Calculated properties

At the GFN1-xTB (tight binding) level, trigonal Al5 As2 Ga1 P4 [P3m1] shows a shear modulus (Hill average) of 34.52 GPa, a Young's modulus (Hill average) of 88.49 GPa, an elastic constant C11 of 120.3 GPa, an elastic constant C12 of 43.62 GPa, an elastic constant C13 of 37.83 GPa and an elastic constant C33 of 129.2 GPa.